AgCuS in Cmcm, #63, (010) slab, 6.8 Å slab by GGA-PBE -> mean nearest-neighbor separation 2.268 Å, height difference between the highest and lowest nuclei in the film 5.919 Å, minimum interatomic distance 2.145 Å